First-principles data

Q: What does r2SCAN+DMFT at 600 K with a fixed double counting, paramagnetic give for VCo₄Ga₃ (I4/mmm) (double counting: fixed, kelvin: 600)?
A: The gap in the paramagnetic DMFT spectral function is 0.0 eV.

Task: estimate the r2SCAN+rVV10 result for fcc Cu (110) grown on anti-bixbyite Mg₃P₂ (110).
Answer: shortest film–substrate distance 2.33 angstrom and interface dipole (ID) 1.01 eV

Task: estimate the r2SCAN with HSE06 band edges result for LaPt in contact with a-SiO₂ (remark: a learned potential made the glass; doubtful).
Answer: barrier height ΦBp 6.21 eV

Task: estimate the r2SCAN+rVV10 with HSE06 band edges result for I-42d CuBS2(110) on I4/mmm Na2HgO2(001), fit 2.
Answer: Ev(CuBS₂) - Ev(Na₂HgO₂) -1.00 eV and Ec(CuBS₂) - Ec(Na₂HgO₂) -1.06 eV

Task: estimate the r2SCAN+rVV10 with HSE06 band edges result for the cubic Si (110)/cuprite Cu₂O (110) interface, fit 2.
Answer: Ev(Si) - Ev(Cu₂O) 0.641 eV and Ec(Si) - Ec(Cu₂O) -0.195 eV

Q: What does r2SCAN+rVV10 with HSE06 band edges give for the orthorhombic Sb₂S₃ (101)/monoclinic Bi₂Se₃O₁₀ (100) interface?
A: The Ev(Sb₂S₃) - Ev(Bi₂Se₃O₁₀) is 2.26 eV and the Ec(Sb₂S₃) - Ec(Bi₂Se₃O₁₀) is -0.651 eV.

Task: estimate the r2SCAN+rVV10 with HSE06 band edges result for the hexagonal ScB₂ (10-11)/cubic AlAs (110) interface (remark: this method failed a lab check: a barrier's change between two metals on one substrate).
Answer: barrier height ΦBn 0.882 eV and barrier height ΦBp 1.10 eV

Task: estimate the r2SCAN+rVV10 result for α-Pa (101) grown on cubic TiC (100).
Answer: interfacial work of separation 3.42 J/m2, shortest film–substrate distance 2.42 angstrom and contact potential difference V_CPD -1.03 eV